Fe1 Na2 O3 (Cmc21), (001)-plane biaxial strain: +1%, cell clamped out of plane by PW91 → hole mass (harmonic mean over directions) 1.877 m_e, largest spin moment on one atom 2.663 μB
Li8 Mn1 O6 (R-3), under an applied pressure of 2.5 GPa by LAK (remark: doubtful) → hole mass (harmonic mean over directions) 1.529 m_e
silver sulfide (Pn-3m) by DFT (PBEsol) → hole mass (harmonic mean over directions) 0.540 m_e [experiment: Ag2S (α, monoclinic, P21/c): hole mass 7.8 m_e (density-of-states)]
LiCH3O3 (Pna21) by r2SCAN+D4 (remark: doubtful) → hole mass (harmonic mean over directions) 6.093 m_e